Computed values

According to B3LYP-D4/C-PCM with 12 explicit outer waters, [As(C₄H₂O₆)(OH)₃]²⁻(aq) (octahedral, singlet, ligand bound by 2 alcohol O and 1 carboxyl O; ligand, in any protonation state: L-tartrate) has a mean As–O(alcohol) bond length of 1.889 Å, an average bond distance between As and the carboxyl O of the ligand of 2.030 Å, a d_avg(As–OH) of 1.796 Å, a number of H-bonds donated by the solute to the outer waters of 2 and a number of solute–outer water hydrogen bonds with the solute as acceptor of 10.